With PBEsol, we obtain for GaAl3In4O12 (P-1, no. 2) a lowest zone-centre optic mode frequency (negative when imaginary) of 92.77 1/cm, a ⟨ε∞⟩ of 4.570 and a n_avg (long-wavelength limit, mean over directions) of 2.138.

With PBEsol, we obtain for AuIr3 (R-3m, no. 166) (ε_biax = +2% in the (0001) plane) a lowest zone-centre optic mode frequency (negative when imaginary) of 65.26 1/cm.

Calculations on Bi2In2CuAg (F222, no. 22) with vdW-DF-C09 yield a lowest zone-centre optic mode frequency (negative when imaginary) of 43.17 1/cm.

Calculations on SrSiSO6 (P312, no. 149) with r2SCAN yield a lowest zone-centre optic mode frequency (negative when imaginary) of 134.6 1/cm, a ⟨ε∞⟩ of 3.037, a n_avg (long-wavelength limit, mean over directions) of 1.743 and a linear birefringence (e-ray index minus o-ray index) of -0.061.